| compound | system | functional | remark | result |
|---|---|---|---|---|
| SiO$_2$ on Si(001) under 1.5% in-plane biaxial tension | Si atom (bonded to 4 Si at 2.36 to 2.63 Å; 2.1 Å from the defect's centre; 3.4 Å into the Si from the interface) at a Si vacancy (charge -1; spin moment 1 μB; 2.1 Å into the Si from the interface) in a stack | r2SCAN ΔSCF on HSE06 geometries | atoms' shifts narrowly missed their lab check; one small model of the interface; the mean of any spin-split line; atoms move off their sites; the frozen core made Si's shifts 12% too large in test molecules | core-level Si 2p binding-energy shift (relative to the mean line inside the Si without the defect) -0.87 eV |
| SiO2 on the polar faces of 4H-SiC | Si atom (bonded to 3 C at 1.90 to 1.91 Å and 1 Si at 2.59 Å; 2.8 Å from the defect's centre; 0.5 Å into the 4H-SiC from the interface at the Si face (0001) of 4H-SiC) at an O vacancy with added 2 H (charge +2; 1.2 Å into the amorphous SiO2 from the interface at the Si face (0001) of 4H-SiC) in a stack | r2SCAN ΔSCF on HSE06 geometries | atoms' shifts narrowly missed their lab check; one small model of the interface; the passivant doesn't stay bonded at the defect; the frozen core made Si's shifts 12% too large in test molecules | core-level Si 2p binding-energy shift (relative to the same atom without the defect) 0.55 eV |